## slab model of the orthorhombic Pca21 HfO2 (011) surface (free-standing, 6 cation layers), polar axis c, with 1 × (OH⁻ added on the positive face and H⁺ added on the negative face) per 37 Å² cell
r2SCAN+rVV10 results
remark: not checked against measurements
average Bader charge on the cations of cation plane 1, counting from the surface with positive polarization charge: 2.61 e
average Bader charge on the cations of cation plane 2, counting from the surface with positive polarization charge: 2.64 e
average Bader charge on the cations of cation plane 3, counting from the surface with positive polarization charge: 2.66 e
average Bader charge on the cations of cation plane 4, counting from the surface with positive polarization charge: 2.65 e
average Bader charge on the cations of cation plane 5, counting from the surface with positive polarization charge: 2.67 e
average Bader charge on the cations of cation plane 6, counting from the surface with positive polarization charge: 2.61 e

## free-standing (010) slab of antipolar orthorhombic (Pbca) Hf0.5Zr0.5O2 with 6 cation layers, indexed on a 10.0 × 5.2 × 5.1 Å cell, Hf and Zr in alternate planes, bare
r2SCAN+rVV10 results
remark: not checked against measurements
average cation Bader charge in cation layer 1 (counted from the surface with the higher vacuum level): 2.58 e
average cation Bader charge in cation layer 2 (counted from the surface with the higher vacuum level): 2.66 e
average cation Bader charge in cation layer 3 (counted from the surface with the higher vacuum level): 2.67 e
average cation Bader charge in cation layer 4 (counted from the surface with the higher vacuum level): 2.67 e
average cation Bader charge in cation layer 5 (counted from the surface with the higher vacuum level): 2.66 e
average cation Bader charge in cation layer 6 (counted from the surface with the higher vacuum level): 2.58 e

## unsupported (112) nanosheet comprising 8 cationic layers of t-ZrO2 (P42/nmc), indexed on a 3.6 × 3.6 × 5.2 Å cell, at -1.5% biaxial strain, bare
r2SCAN+rVV10 results
remark: not checked against measurements
average net cation charge from Bader analysis in cation layer 1 from the surface, mean of both surfaces: 2.61 e
average net cation charge from Bader analysis in cation layer 2 from the surface, mean of both surfaces: 2.65 e
average net cation charge from Bader analysis in cation layer 3 from the surface, mean of both surfaces: 2.69 e
average net cation charge from Bader analysis in cation layer 4 from the surface, mean of both surfaces: 2.68 e